Q: What does PBEsol give for MgSbTe$_{2}$Cl [C2/m]?
A: The E$_{f}$ is -0.69 eV atom⁻¹.

Q: What does rev-vdW-DF2 give for ordered TaSe$_{4}$I$_{0.5}$Cl$_{0.5}$ [P1]?
A: The V/N is 25.6 Å^3/atom.

Task: estimate the rSCAN result for ZrSnO$_{3}$ [P4mm] (uniaxially strained by -1% along [110]).
Answer: V/N 14.3 Å^3/atom

Task: estimate the PBEsol result for AgPt$_{4}$Sr$_{2}$As$_{3}$ [P$\bar{4}$m2].
Answer: E$_{f}$ -0.66 eV atom⁻¹